When Cd(NH₃)I₂ in Cm is calculated with optB86b-vdW, the theoretical difference between the minimum direct gap and the fundamental band gap of the freestanding monolayer is 0.02 eV, the monolayer ionization potential is 5.36 eV, the vacuum level offset ΔE_vac between the two sides of an isolated layer is 2.89 eV, the theoretical ΔEg (free-standing 1L − bulk) is -0.12 eV and the 2D magnetization M2D of a freestanding layer is 0 μB per nm².
We ran GGA-PBE on SrSi₂O₂N₂ in Cmc2₁ and found that its average volume per atom is 12.7 A^3/atom.